Computed values

AsCaCuO4 (Imma) by r2SCAN -> mean electron mass 0.75 electron masses
Co2Nd5O12 (P1) by r²SCAN+U -> mean electron mass 43.00 electron masses
Cs4F5Tl (I4) by r2SCAN -> mean electron mass 1.80 electron masses
Ra3Sc2S6 (I4/mmm) by r²SCAN+rVV10 -> mean electron mass 1.00 electron masses
Ag3S3Y (R-3) by r2SCAN -> mean electron mass 0.39 electron masses
MnNbO4 (C2/m) by r²SCAN+U -> mean electron mass 1.20 electron masses
DyRbTe3Zn (Cmcm) by r²SCAN+rVV10 -> mean electron mass 0.51 electron masses
Br2CeO2Y (P4mm) by r²SCAN+rVV10 -> mean electron mass 2.50 electron masses